Crystal & Space group & Method & Remark & ΔH$_{mix}$ relative to AgIrTe$_2$ (R$\bar{3}$m) and AgCoTe$_2$ (R$\bar{3}$m) [meV per atom] \\
\hline
rhombohedral IrCo$_3$Ag$_4$Te$_8$ & R$\bar{3}$m, rhombohedral & DFT (PBEsol) & doubtful: the cell and its end members may not have kept one structure & 12.71 \\